DFT results

compound & symmetry & case & expt. & functional & remark & result \\
\hline
LiSi$_2$N$_3$ & Cmc2$_1$, No. 36 & - & - & r²SCAN & - & wavenumber of the most intense Raman band 355 cm⁻¹; area percentage of the strongest Raman peak 47; Raman scattering efficiency S of the strongest mode 65 ×10⁻⁹ per cm per sr; differential Raman cross section per unit volume summed over all lines 140 ×10⁻⁹ per cm per sr; ⟨ε$_∞$⟩ 4.02 \\
Hf$_3$CeO$_8$ & P1, No. 1 & - & - & r²SCAN & - & binding energy E$_b$ of the Frohlich hole polaron 252 meV \\
hexagonal SrNiO3 & P63/mmc & - & - & r2SCAN+U + spin-orbit coupling & - & thermoelectric power of the undoped crystal at 900 K with density-of-states scattering 603 uV/K \\
SnAu$_2$BaSe$_4$ & I222, No. 23 & 300 K & - & r2SCAN+rVV10 & - & grain-interior phonon thermal conductivity parallel to a at 100 nm grain size 0.94 W m⁻¹ K⁻¹; b-axis lattice thermal conductivity of a single 100 nm grain 0.41 W m⁻¹ K⁻¹; lattice thermal conductivity along the c axis within a single 100 nm grain 0.65 W m⁻¹ K⁻¹ \\
Ba3MgPtO6 & R-3c & electrons & - & HSE06 + spin-orbit coupling & The electrons are so heavy that they may hop rather than move in bands, which the calculation assumes & 300 K Seebeck coefficient when doped to 1e+18 carriers per cubic centimeter -778 uV/K; 300 K Seebeck coefficient when doped to 1e+19 carriers per cubic centimeter -580 uV/K; 300 K Seebeck coefficient when doped to 1e+20 carriers per cubic centimeter -382 uV/K; 300 K Seebeck coefficient when doped to 1e+21 carriers per cubic centimeter -190 uV/K \\
CaHI & P4/nmm, No. 129 & 300 K & - & r2SCAN+rVV10 & - & lattice heat conductivity 3.6 W m⁻¹ K⁻¹; lattice thermal conductivity without isotope scattering 3.6 W m⁻¹ K⁻¹; κ$_{ph}$ with boundary scattering for 100 nm grains 2.4 W m⁻¹ K⁻¹; lattice thermal diffusivity 2.8 mm²/s; volumetric specific heat at constant volume 1.29 MJ/(m³ K); anharmonic linewidth/frequency (heat-capacity-weighted, %) 3.0 \\
Ba2La2Mn4O11 & Cmmm & - & - & r2SCAN+U & - & theoretical E$_{gap}$ 0.27 eV \\
AgInTe2 & P-4m2 & at 300 K & AgInTe2 (chalcopyrite, I-42d): thermal conductivity = 1.55 W/(m K) & r2SCAN+rVV10 & - & lattice heat conductivity 1.7 W m⁻¹ K⁻¹; lattice thermal conductivity without isotope scattering 1.7 W m⁻¹ K⁻¹; κ$_{ph}$ with boundary scattering for 100 nm grains 1.2 W m⁻¹ K⁻¹; lattice thermal diffusivity 1.4 mm²/s; volumetric specific heat at constant volume 1.21 MJ/(m³ K); anharmonic linewidth/frequency (heat-capacity-weighted, %) 4.3 \\
BaS3 & P-421m & - & - & r2SCAN+rVV10 and r2SCAN & signs depend on the cell's orientation & e14 coefficient -0.24 C/m²; e36 coefficient -0.37 C/m² \\
AgGaP2S6 & C2 & holes & - & HSE06 + spin-orbit coupling & - & 300 K Seebeck coefficient when doped to 1e+18 carriers per cubic centimeter 565 uV/K; 300 K Seebeck coefficient when doped to 1e+19 carriers per cubic centimeter 370 uV/K; 300 K Seebeck coefficient when doped to 1e+20 carriers per cubic centimeter 196 uV/K; 300 K Seebeck coefficient when doped to 1e+21 carriers per cubic centimeter 79 uV/K \\
TlGe3TaO9 & P-6c2 & - & - & r²SCAN & - & maximum thickness-shear-mode (TSM) coupling coefficient k² 0.3 %; thin-film piezo coefficient e31f (max.) 0.17 C/m²; maximum piezoelectric energy-harvesting figure of merit (FOM) 0.23 GPa \\
CuSr$_2$BaF$_8$ & P-1, No. 2 & - & - & r²SCAN & - & 1D u$_{rms}$(Ba) at 298 K 0.098 angstrom; 1D u$_{rms}$(Sr) at 298 K 0.097 angstrom; 1D u$_{rms}$(Cu) at 298 K 0.112 angstrom; 1D u$_{rms}$(F) at 298 K 0.129 angstrom \\